compound  case  functional  result
gas-phase reaction MoO2Br2 + Si(OH)3(Si(OH)3) → MoO2(Si(OH)3)Br + SiBr(OH)3  second reactant: a molecular model of an oxygen vacancy, which is an Si-Si bond; surface modeled: silica  ωB97X-D3(BJ)  Mo–Br bond distance (reacting bond, first reactant) 2.38 Å; MBO of the reacting Mo–Br bond in reactant 1 1.03; Hirshfeld charge of Mo in the first reactant 0.83 e; silicon-silicon internuclear separation in the reacting bond of the second reactant 2.32 Å; bond order (Mayer) of the second reactant's Si-Si bond involved in the reaction 0.88; Hirshfeld stockholder charge on the Si atom where the second reactant reacts 0.42 e
product adduct of the vapor-phase abstraction step MoBr$_4$ + SiCl$_3$ → MoBr$_3$ + SiBrCl$_3$  quartet state  ωB97X-D3(BJ)  Mo–Br separation for the bond that undergoes scission in the reaction 2.77 Å; Mayer bond order of the Mo–Br bond broken in the reaction 0.34; Si-Br internuclear distance for the bond formed in going from reactants to products 2.21 Å; Mayer bond order (MBO) of the Si–Br bond created during the reaction 1.09
intermediate in the gas-phase formation of MoBr$_3$Cl and BBrCl$_2$ from MoBr$_4$ and BCl$_3$ via ligand exchange  total spin 1, having the pre-existing bonds as well as the new ones  ωB97X-D3(BJ)  Mo–Br separation for the bond that undergoes scission in the reaction 2.45 Å; Mayer bond order of the Mo–Br bond broken in the reaction 0.87; B–Cl separation for the bond that undergoes scission in the reaction 1.86 Å; Mayer bond order of the B–Cl bond broken in the reaction 0.93; Mo-Cl internuclear distance for the bond formed in going from reactants to products 2.58 Å; Mayer bond order (MBO) of the Mo–Cl bond created during the reaction 0.47